At the DFT (r2SCAN) level, Zr3NbC4 (R-3m) shows a lattice constant a of 3.287 Å, a lattice constant c of 32.26 Å, a density of 6.844 g/cm³, a mean distance to the nearest neighbour of 2.312 Å, a shortest distance from C to its first shell of neighbours of 2.275 Å and a longest distance from C to its first shell of neighbours of 2.354 Å. At the r2SCANh level, NaMnO2 (#2) shows a calculated band gap of 3.18 eV. According to HSE06@PBE, Ag3HBr2 (#164) has a calculated smallest direct gap of 1.552 eV. According to DFT (r2SCAN), TiMoRu3Co3 (P4mm) has a density of states within about 0.2 eV of the Fermi level of 1.087 states/eV per atom. According to DFT (LDA), VZrS2Se2 (P3m1) (on the lattice of HfZrS2Se2) has a density of states within about 0.2 eV of the Fermi level of 0.540 states/eV per atom, a spin polarisation near the Fermi level of 85.75 % and a largest spin moment on one atom of 1.158 μB. At the PET-OMat-S (machine-learned potential) level, ordered InP0.5Sb0.5 (#160) shows a bulk modulus of 43 GPa. According to PET-OMAD-S (machine-learned potential), Li2Mg3As2Se (#123) has an energy of formation of -0.71 eV/atom. According to revTPSS, BaPbTi2O6 (I4mm) (remark: doubtful) has a mean electron mass of 0.65 m_e. According to MACE-MPA-0 (machine-learned potential), InAuNiSn (#156) has a bulk modulus of 83 GPa. According to DFT (r2SCAN), LiAg2Al (#123) (+1.5% biaxial strain in the (001) plane) (remark: doubtful) has an energy relative to the unstrained cell of 2.653 meV/atom. At the DFT (PBE) level, ScMn6Ge6 (P6/mmm) shows a net moment of 0.89 μB/atom. At the MS2 level, Pd4Au3Ag2Sn3 (P-3m1) (remark: doubtful: it includes the strain energy of another functional's geometry) shows an energy of formation of -0.31 eV/atom.